Calculated properties

A surface Ru atom (bonded to H, 6 Al and 4 Ru, and to Al of the adsorbate; 0.1 Å above the adsorbate-free surface's top heavy atom; one of 2 alike) beside intact adsorbed AlH3(NMe3) on bare RuAl(110) (coverage 1.00 per nm²) was studied in RPBE ΔSCF on r²SCAN+rVV10 geometries (remark: its lab check passed, but had no case like this; partly dissociated, with a bond stretched by over 18%), where its ΔBE(Ru 3d5/2) vs. the substrate peak equals 0.29 eV.